Formula & Space group & Functional & Result \\
\hline
AlGaAu$_{6}$ & I4/mmm & r2SCAN & interband ε2 (0.5 eV) 90; interband ε2 (0.75 eV) 39; interband ε2 (1 eV) 21; interband ε2 (1.25 eV) 14; interband ε2 (1.5 eV) 12; interband ε2 (2 eV) 9.7 \\
cubic perovskite Rh$_{3}$ScB & - & r2SCAN & interband ε2 (0.5 eV) 21; interband ε2 (0.75 eV) 20; interband ε2 (1 eV) 12; interband ε2 (1.25 eV) 12; interband ε2 (1.5 eV) 18; interband ε2 (2 eV) 25 \\
Ir$_{2}$ErSi$_{2}$ & I4/mmm & r2SCAN & interband ε2 (0.5 eV) 20; interband ε2 (0.75 eV) 22; interband ε2 (1 eV) 22; interband ε2 (1.25 eV) 26; interband ε2 (1.5 eV) 18; interband ε2 (2 eV) 15 \\
RuMgAs & P$\bar{6}$2m & r2SCAN & interband ε2 (0.5 eV) 62; interband ε2 (0.75 eV) 23; interband ε2 (1 eV) 19; interband ε2 (1.25 eV) 23; interband ε2 (1.5 eV) 21; interband ε2 (2 eV) 16 \\
AlAu$_{8}$Hf$_{2}$ & Immm & r2SCAN & interband ε2 (0.5 eV) 47; interband ε2 (0.75 eV) 44; interband ε2 (1 eV) 39; interband ε2 (1.25 eV) 34; interband ε2 (1.5 eV) 30; interband ε2 (2 eV) 20 \\
Zn$_{4}$Pd$_{4}$Ba$_{3}$ & I$\bar{4}$3m & r2SCAN & interband ε2 (3 eV) 10; interband ε2 (5 eV) 4.5 \\
Ga$_{3}$Sc$_{2}$Ca & P4/mmm & r2SCAN & interband ε2 (0.5 eV) 33; interband ε2 (0.75 eV) 40; interband ε2 (1 eV) 33; interband ε2 (1.25 eV) 36; interband ε2 (1.5 eV) 28; interband ε2 (2 eV) 23 \\
BaIrP & P213 & r2SCAN & interband ε2 (3 eV) 12; interband ε2 (5 eV) 5.9 \\
Au$_{2}$AgSc$_{2}$ & P4/mbm & r2SCAN & interband ε2 (0.5 eV) 87; interband ε2 (0.75 eV) 42; interband ε2 (1 eV) 23; interband ε2 (1.25 eV) 21; interband ε2 (1.5 eV) 18; interband ε2 (2 eV) 11 \\
AuTe2S & P-1 & r2SCAN+rVV10 & interband ε2 (3 eV) 16; interband ε2 (5 eV) 6.0 \\
Ga$_{3}$Pt$_{2}$La$_{3}$ & P$\bar{6}$2m & r2SCAN & interband ε2 (0.5 eV) 74; interband ε2 (0.75 eV) 57; interband ε2 (1 eV) 44; interband ε2 (1.25 eV) 39; interband ε2 (1.5 eV) 32; interband ε2 (2 eV) 15 \\
Zn$_{4}$Ag$_{4}$Mg$_{3}$ & I4/mmm & r2SCAN & interband ε2 (0.5 eV) 75; interband ε2 (0.75 eV) 33; interband ε2 (1 eV) 21; interband ε2 (1.25 eV) 15; interband ε2 (1.5 eV) 16; interband ε2 (2 eV) 19 \\
Ga$_{2}$Pt$_{5}$La & Immm & r2SCAN & interband ε2 (0.5 eV) 50; interband ε2 (0.75 eV) 31; interband ε2 (1 eV) 30; interband ε2 (1.25 eV) 30; interband ε2 (1.5 eV) 30; interband ε2 (2 eV) 25 \\
Ir$_{2}$TiHfCa & I$\bar{4}$m2 & r2SCAN & interband ε2 (0.5 eV) 47; interband ε2 (0.75 eV) 28; interband ε2 (1 eV) 19; interband ε2 (1.25 eV) 15; interband ε2 (1.5 eV) 15; interband ε2 (2 eV) 15 \\
Pt$_{2}$Mg$_{4}$Ca & P4$_{2}$/mnm & r2SCAN & interband ε2 (0.5 eV) 40; interband ε2 (0.75 eV) 24; interband ε2 (1 eV) 45; interband ε2 (1.25 eV) 36; interband ε2 (1.5 eV) 21; interband ε2 (2 eV) 15 \\
ZnLaCaGe & F$\bar{4}$3m & r2SCAN & interband ε2 (0.5 eV) 21; interband ε2 (0.75 eV) 20; interband ε2 (1 eV) 18; interband ε2 (1.25 eV) 19; interband ε2 (1.5 eV) 19; interband ε2 (2 eV) 14 \\
Hf3Zr & P63/mmc & r2SCAN & interband ε2 (3 eV) 19; interband ε2 (5 eV) 6.5 \\
Pd$_{4}$La$_{2}$Ge$_{3}$Sb & P$\bar{4}$m2 & r2SCAN & interband ε2 (3 eV) 8.0; interband ε2 (5 eV) 7.9 \\
Sc$_{2}$RhPt & Fm-3m, no. 225 & r2SCAN & interband ε2 (3 eV) 5.9; interband ε2 (5 eV) 14 \\
SmRh$_{3}$B & Pm-3m, no. 221 & r2SCAN & interband ε2 (3 eV) 15; interband ε2 (5 eV) 9.7 \\
Ir$_{2}$Ca$_{3}$As$_{3}$ & Cmcm & r2SCAN & interband ε2 (3 eV) 7.6; interband ε2 (5 eV) 7.4 \\
Ga$_{2}$V$_{3}$Ta & C2/m & r2SCAN & interband ε2 (3 eV) 20; interband ε2 (5 eV) 11 \\
Ga$_{8}$AgPd$_{2}$ & C2/m & r2SCAN & interband ε2 (3 eV) 13; interband ε2 (5 eV) 4.7 \\
Hf2PtAl2 & P4/mbm & r2SCAN & interband ε2 (0.5 eV) 20; interband ε2 (0.75 eV) 20; interband ε2 (1 eV) 17; interband ε2 (1.25 eV) 21; interband ε2 (1.5 eV) 23; interband ε2 (2 eV) 23 \\
ZnCu$_{5}$Ge & C2/c & r2SCAN & interband ε2 (3 eV) 11; interband ε2 (5 eV) 6.8 \\
Pd$_{4}$Sr$_{3}$Si$_{2}$ & C2/m & r2SCAN & interband ε2 (3 eV) 5.4; interband ε2 (5 eV) 4.8 \\
ZnAgCa$_{2}$ & P4/mmm & r2SCAN & interband ε2 (0.5 eV) 20; interband ε2 (0.75 eV) 11; interband ε2 (1 eV) 6.4; interband ε2 (1.25 eV) 2.2; interband ε2 (1.5 eV) 1.3; interband ε2 (2 eV) 5.6 \\
La$_{8}$AsSe$_{3}$S$_{4}$ & R$\bar{3}$m & r2SCAN+rVV10 & interband ε2 (0.5 eV) 77; interband ε2 (0.75 eV) 21; interband ε2 (1 eV) 8.0; interband ε2 (1.25 eV) 3.9; interband ε2 (1.5 eV) 2.4; interband ε2 (2 eV) 1.7 \\
Zr$_{3}$SrN$_{4}$ & R$\bar{3}$m & r2SCAN & interband ε2 (3 eV) 2.0; interband ε2 (5 eV) 4.9 \\
Sn$_{2}$AlGaSr$_{3}$ & Imm2 & r2SCAN & interband ε2 (3 eV) 12; interband ε2 (5 eV) 5.3 \\
ZnIrCoTa & F$\bar{4}$3m & r2SCAN & interband ε2 (0.5 eV) 36; interband ε2 (0.75 eV) 29; interband ε2 (1 eV) 17; interband ε2 (1.25 eV) 12; interband ε2 (1.5 eV) 17; interband ε2 (2 eV) 18 \\
Ag3Zn8 & C2/m & r2SCAN & interband ε2 (0.5 eV) 55; interband ε2 (0.75 eV) 55; interband ε2 (1 eV) 55; interband ε2 (1.25 eV) 40; interband ε2 (1.5 eV) 30; interband ε2 (2 eV) 21 \\